{"compound": "HfCrNaO4", "space_group": "Imma", "method": "r2SCAN+U", "volume per atom [Å³ per atom]": 12.3}
{"compound": "Ir2FeMg", "space_group": "P4/mmm", "method": "r2SCAN", "calculated Eg [eV]": 0.00}
{"compound": "K2NaZn2H5C4O14", "space_group": "P21/c", "method": "r2SCAN+rVV10", "me* [m0]": 0.69}
{"compound": "NiCo5Sc6", "space_group": "Cmmm", "method": "r2SCAN", "C11 [GPa]": 187, "C12 [GPa]": 63.8, "C13 [GPa]": 53.6, "C22 [GPa]": 187, "C23 [GPa]": 53.9, "C33 [GPa]": 198}
{"compound": "Tutton salt Tl2Zn(SeO4)2·6H2O", "method": "r2SCAN", "C44 [GPa]": 8.3, "C55 [GPa]": 12.3, "C66 [GPa]": 5.3, "C15 [GPa]": -6.7, "C25 [GPa]": -0.2, "C35 [GPa]": -1.7}
{"compound": "Ni7GeSb2", "space_group": "I4/mmm", "method": "r2SCAN", "⟨q_Bader⟩(Ni) [e]": -0.09, "⟨q_Bader⟩(Ge) [e]": 0.19, "⟨q_Bader⟩(Sb) [e]": 0.23}
{"compound": "BaLaZrN3", "space_group": "P21/m", "method": "r2SCAN", "Pugh's ratio B/G": 2.13, "longitudinal wave speed cL [km s⁻¹]": 5.21, "shear wave velocity [km s⁻¹]": 2.80, "average sound velocity [km s⁻¹]": 3.13, "ΘD [K]": 357, "amorphous limit of the lattice thermal conductivity [W m⁻¹ K⁻¹]": 0.89}
{"compound": "Ni3Rb2Se4", "space_group": "Fddd", "method": "r2SCAN shifted to the HSE06 gap", "long-wavelength limit of the optical refractive index n∞": 2.52, "high-frequency dielectric constant": 6.36, "n(589 nm)": 2.93, "long-wavelength birefringence": 0.131, "birefringence at 589 nm": 0.005, "photon energy at which the direct absorption coefficient reaches 1 μm⁻¹ [eV]": 2.27}
{"compound": "BiZnMg6", "space_group": "Amm2", "method": "r2SCAN", "colour parameter L*": 93, "CIELAB a*": -1, "b* value": 0.00, "chroma (C*ab)": 1}
{"compound": "AuHgTlS2", "space_group": "P2/c", "method": "r2SCAN+rVV10", "per-atom electron population of the occupied Tl(6s) states": 1.9, "centroid of the occupied Tl 6s PDOS (E_VBM = 0) [eV]": -4.93, "per-atom electron population of the occupied Tl(6p) states": 1.0, "per-atom electron population of the occupied Hg(5d) states": 9.9, "centroid of the occupied Hg 5d PDOS (E_VBM = 0) [eV]": -7.03, "per-atom electron population of the occupied Au(5d) states": 9.5}
{"compound": "Pu4AsBr5", "space_group": "C2/m", "method": "r2SCAN+rVV10", "total magnetic moment per atom [μB/atom]": 0.00}
{"compound": "NaAg2RhF6", "space_group": "R-3", "method": "r2SCAN + spin-orbit coupling", "r2SCAN band gap with spin-orbit coupling [eV]": 2.07}
{"compound": "CoW3B4", "space_group": "Pmm2", "method": "r2SCAN", "N(EF) with SOC [per eV per atom]": 0.35, "SOC-corrected cohesive energy [eV atom⁻¹]": 6.83}
{"compound": "ZnCu2RhBa4", "space_group": "P-6m2", "method": "r2SCAN+rVV10", "wavelength of the reflectance dip [nm]": 400, "minimum reflectance of the dip [%]": 37}
{"compound": "Pb2SnAt6", "space_group": "C2/m", "method": "r2SCAN+rVV10", "electric field gradient Vzz at Pb [×10²¹ V/m²]": -0.22, "EFG asymmetry parameter η at the Pb site": 0.97, "electric field gradient Vzz at Sn [×10²¹ V/m²]": 0.23, "EFG asymmetry parameter η at the Sn site": 0.75}
{"compound": "C14H12N4O4", "space_group": "P-1", "method": "r2SCAN + spin-orbit coupling", "valence-band spin splitting Δv [meV]": 0.00, "linear-in-k valence-band spin-splitting parameter [eV Å]": 0.00, "spin-orbit-induced spin splitting in the conduction band [meV]": 0.00, "conduction band spin splitting parameter αc [eV Å]": 0.00}
{"compound": "KCsSb2O4", "space_group": "C2", "method": "r2SCAN", "⟨q_Bader⟩(Cs) [e]": 0.83, "⟨q_Bader⟩(K) [e]": 0.87, "⟨q_Bader⟩(Sb) [e]": 1.80, "⟨q_Bader⟩(O) [e]": -1.33}
{"compound": "Y6Ca13F43", "space_group": "R3", "method": "r2SCAN", "number of interstitial electrons per formula unit": 0.04}
{"compound": "Cs3PrP2O8", "space_group": "P-3m1", "method": "HSE06", "remark": "4f levels left out", "calculated smallest direct band-gap energy Eg,dir [eV]": 6.38}
{"compound": "BiAcCa2O6", "space_group": "R3", "method": "r2SCAN", "per-atom electron population of the occupied Ac(5f) states": 0.5, "centroid of the occupied Ac 5f PDOS (E_VBM = 0) [eV]": -1.32, "per-atom electron population of the occupied O(2p) states": 5.1, "centroid of the occupied O 2p PDOS (E_VBM = 0) [eV]": -1.33}
{"compound": "Zn2Pt3Sc2", "space_group": "C2/m", "method": "r2SCAN", "real relative permittivity (n² − k²) at 633 nm": -3.6, "imaginary part of the dielectric function at 633 nm": 20}
{"compound": "ZnPt5Ni2Y2", "space_group": "P4/mbm", "method": "r2SCAN", "magnitude of ms(Ni) with SOC [μB]": 0.29, "net μ_spin (SOC) [μB per formula unit]": 0.72}
{"compound": "FrCoS2O8", "space_group": "P-1", "method": "r2SCAN+U", "hull distance [meV/atom]": 5, "density [g/cc]": 4.21, "energy of formation including the spin-orbit interaction [eV atom⁻¹]": -1.629}
{"compound": "Rh2Te2IBr", "space_group": "Cm", "method": "r2SCAN+rVV10 shifted to the HSE06 gap", "long-wavelength limit of the optical refractive index n∞": 3.45, "high-frequency dielectric constant": 11.9, "n(589 nm)": 4.46, "long-wavelength birefringence": 0.486, "birefringence at 589 nm": 1.171, "photon energy at which the direct absorption coefficient reaches 1 μm⁻¹ [eV]": 1.43}
{"compound": "CrB-type CoY", "method": "r2SCAN", "⟨q_Bader⟩(Y) [e]": 1.49, "⟨q_Bader⟩(Co) [e]": -1.49}
{"compound": "Zn3PtSc4", "space_group": "P4/mmm", "method": "r2SCAN", "mean atoms-in-molecules (AIM) basin volume for Sc [Å3]": 11.7, "mean atoms-in-molecules (AIM) basin volume for Pt [Å3]": 27.2, "mean atoms-in-molecules (AIM) basin volume for Zn [Å3]": 24.0}
{"compound": "SnLaOTe2", "space_group": "P4/nmm", "method": "r2SCAN+rVV10", "volume per atom [Å³ per atom]": 28.0}
{"compound": "MnPdRuO6", "space_group": "C2/c", "method": "r2SCAN+U", "C44 [GPa]": 82.0, "C55 [GPa]": 96.6, "C66 [GPa]": 88.7, "C15 [GPa]": 63.7, "C25 [GPa]": 2.2, "C35 [GPa]": 48.0}
{"compound": "RbK2UTe4", "space_group": "P2/m", "method": "r2SCAN+rVV10 shifted to the HSE06 gap", "refractive index at 589 nm in a direction 31° from the a axis": 2.29, "principal index of refraction at λ = 589 nm with vibration direction 13° from c": 2.72, "refractive index n along [010] at λ = 589 nm": 2.46}
{"compound": "W3Ta4", "space_group": "I4/mmm", "method": "r2SCAN", "plasma energy [eV]": 6.75, "Fermi velocity vF (rms) [×10⁵ m/s]": 6.04, "ρ·λ [×10⁻¹⁶ Ω m²]": 7.08, "min. plasma freq. [eV]": 5.72, "largest intraband plasma frequency [eV]": 7.21, "resistivity–mean free path product along the best axis [×10⁻¹⁶ Ω m²]": 6.11}
{"compound": "GaNb2Zr", "space_group": "Cmcm", "method": "r2SCAN", "DOS at the Fermi level [per eV per atom]": 0.86}
{"compound": "SnAuSc4N", "space_group": "Cmcm", "method": "r2SCAN", "calculated Eg [eV]": 0.00}